With optB88-vdW, we obtain for ordered Sr1.5Ca0.5Zn(110) in No. 123 (8.2 Å thick) a specific surface energy of 0.80 J/m².
With DFT (r2SCAN), we obtain for Rh2O3(II)-type Ga2O3(100) (3.7 Å thick) a specific surface energy of 1.43 J/m².
With PET-OMAD-S (machine-learned potential), we obtain for a (010)-oriented surface of scandium niobium phosphide ScNbP in No. 62 (7.1 Å thick) a specific surface energy of 2.09 J/m².
With DFT (r2SCAN), we obtain for the (11-20) surface of UCu2P2 in P-3m1 (3.8 Å film) (remark: doubtful: it includes the strain energy of another functional's geometry) a specific surface energy of 1.18 J/m².